crystal	case	method	total IAO charge on the outer water molecules [e]
[Ga(C2H4NO2)3] in aqueous solution	octahedral, singlet, ligand bound by 3 amine N and 3 carboxyl O; ligand, in any protonation state: glycinate	ωB97M-V/SMD//B3LYP-D4 with 12 explicit outer waters	-0.18
[SiO(C7H4O3)(OH)2]²⁻ in aqueous solution	tetrahedral, singlet, ligand bound by 1 phenolic O; ligand, in any protonation state: salicylate	ωB97M-V/SMD//B3LYP-D4 with 12 explicit outer waters	-0.55
[GeF(OH)(H2O)] in aqueous solution	trigonal pyramidal, singlet	ωB97M-V/SMD//B3LYP-D4 with 12 explicit outer waters	0.03
[RuO2(C6H6O7)(H2O)] in aqueous solution	trigonal bipyramidal, triplet, ligand bound by 1 alcohol O and 1 carboxyl O, protonated at carboxyl O ×2; ligand, in any protonation state: citrate	ωB97M-V/SMD//B3LYP-D4 with 12 explicit outer waters	0.25